At the PBE level, TiO2 [P3221] shows a theoretical energy gap of 3.41 eV. Experiment gives TiO2 (phase not stated) a band gap of 3.1 eV (approximate).

At the SCAN level, intermetallic Cu2In3Sn [Amm2] (at 4.5 GPa) shows a DOS near E_F (about ±0.2 eV) of 0.346 states/eV per atom.

According to rigid-ion Morse (force field), zirconium titanate (ZrTiO4) [Pmma] (-1.5% biaxial strain in the (001) plane) has a strain energy per atom of 7.236 meV/atom and a half-trace of the in-plane stress tensor (compression negative) of -6.003 GPa.

According to PET-OMat-S (machine-learned potential), SnPt3Nb3GeSi2 [Pm] (remark: doubtful: it relaxed to a cell whose proportions differ from the given one's by over 8%) has a formation enthalpy of -0.40 eV atom⁻¹.